DFT (PBEsol) predicts that ScRuCo2C (P4/mmm) (+2% biaxial strain in the (001) plane, other dimensions held) has a total magnetic moment per atom of 0.19 μ_B/atom.
HISS predicts that inverse Heusler Mn2RuSn (F-43m) (-1.5% biaxial strain in the (111) plane) has a total magnetic moment per atom of 2.07 μ_B/atom.